Computed values

According to DFT (PBEsol), the PbCdS2(100) surface in Pmn2_1 (5.8 Å thick film) has an electron affinity of 4.3 eV.
At the DFT (PBEsol) level, the (010) surface of Ba2CuO3 in Immm (8.2 Å film) shows an electron affinity of 2.4 eV.
According to r2SCAN+D3(BJ), a free-standing 2D crystal of ordered W0.5Mo0.5SSe in Pm (3-layer-thick film) has an electron affinity of 4.1 eV.
According to RPBE, a (110) slab of magnesium monoxide (approx. thickness 10 Å, Zn instead of the outermost Mg) has an electron affinity of 4.3 eV.
According to DFT (PBE), a free-standing 2D crystal of Bi2Te2Se in R-3m (layer number N = 1) has an electron affinity of 4.4 eV.
According to DFT (PBE), the ordered CdSe0.5Te0.5(11-20) surface in R3m (8.9 Å thick film) has an electron affinity of 4.1 eV.
At the r2SCAN+rVV10 level, the (010) surface of Pb4SnS3Te2 in I4mm (9.3 Å film) shows an electron affinity of 3.6 eV.
According to DFT (PBE), the NaLiSe(110) surface in F-43m (9.2 Å thick film) (remark: doubtful: the cells may differ in a second way, such as a distortion that only some of them made, so their differences needn't come from the stated change) has an electron affinity of 2.1 eV.
At the r2SCAN meta-GGA level, the In2AlAs2Sb(100) surface in Imm2 (8.5 Å thick film) shows an electron affinity of 3.8 eV.
According to PBE+D3, the dicesium tin hexaiodide double perovskite(111) surface (20.9 Å thick film) has an electron affinity of 5.4 eV.
According to LAK, a free-standing 2D crystal of ordered SnPtS3.5Se0.5 in Cm (layer number N = 1) (remark: doubtful) has an electron affinity of 4.7 eV.
According to DFT (PBEsol), the scheelite-type yttrium orthoarsenate(001) surface in I4_1/a (5.6 Å thick film) has an electron affinity of 3.7 eV.
According to DFT (PBE), the (001) surface of InScO3 in C2/m (13.3 Å film) has an electron affinity of 3.8 eV.
Experiment gives ZnO (wurtzite, P63mc) an electron affinity of 4.35 eV. At the HSEsol level, the rocksalt zinc monoxide(001) surface in Fm-3m (8.5 Å thick film) shows an electron affinity of 3.8 eV.
At the PBE0@PBE level, the 2H-carborundum(11-20) surface (hydrogen-terminated film, 9.3 Å thick) shows an electron affinity of 1.6 eV.
According to DFT (PBEsol), the ordered In0.5Al0.5N(110) surface in I-42d (5.0 Å thick film) has an electron affinity of 4.5 eV.
At the PW91 level, a sheet of PbBr2 shows an electron affinity of 4.3 eV.
According to HSE06@PBE, the (001) surface of diamond cubic Si in Fd-3m (10.9 Å film, hydrogen-capped) has an electron affinity of 3.5 eV.
At the DFT (PBE) level, the ordered Sn0.5Ge0.5O2(001) surface in I4_1/a (10.9 Å thick film) shows an electron affinity of 6.7 eV.
According to DFT (PBEsol), a (11-20) slab of ordered Cs0.5K0.5Br (approx. thickness 7 Å, Na instead of the outermost Cs) has an electron affinity of 2.2 eV.
In experiments on BN (cubic, F-43m), the electron affinity is -0.3 eV. According to revTPSS, the c-boron nitride(110) surface (7.7 Å thick film) has an electron affinity of 4.1 eV.
At the HSE03 level, the ordered Cd0.5Zn0.5S(11-20) surface in P3m1 (3.9 Å thick film) shows an electron affinity of 3.2 eV.
When Te (hexagonal, P3121) is measured, the electron affinity is 4.44 eV. At the HSE03 level, the trigonal tellurium(0001) surface in P3_121 (11.9 Å thick film) shows an electron affinity of 5.0 eV.
According to DFT (PBE), a free-standing 2D crystal of In3Se2S (remark: doubtful) has an electron affinity of 4.5 eV.
At the DFT-LDA level, the HfMoN2(11-20) surface in P-6m2 (4.4 Å thick film) shows an electron affinity of 3.4 eV.
According to PBEsol+D3, the (10-10) surface of MgZn5O6 in P31m (14.6 Å film) has an electron affinity of 4.5 eV.
According to DFT (PBEsol), the (110) surface of KF in Fm-3m (9.4 Å film) has an electron affinity of 0.9 eV.
According to HSE06@PBE, the (100) surface of BiSi2TaO8 in I-4m2 (10.3 Å film) has an electron affinity of 3.6 eV.
At the DFT (PBEsol) level, the ordered In0.6Al0.4As(11-20) surface in R3m (8.4 Å thick film) shows an electron affinity of 4.0 eV.
According to WC, the In2GaP3(100) surface in I-4m2 (6.1 Å thick film) has an electron affinity of 4.7 eV.
At the DFT (PBEsol) level, the CdSnSbBi(11-20) surface in R3m (4.7 Å thick film) shows an electron affinity of 4.2 eV.
At the WC level, a (010) film of SnSiO4 (about 10 Å thick ({110} on the underlying tetragonal axes)) shows an electron affinity of 6.1 eV.